crystal; case; functional; remark; segregation energy at the most favorable segregation site, referenced to the lowest-energy bulk Ir site (negative means segregation is favorable) [eV]
O at the Σ5 (310)[001] symmetric tilt grain boundary in fcc Ir; areal solute density 1.07 atoms/nm²; RPBE; the same calculation in r2SCAN missed its lab check; -1.26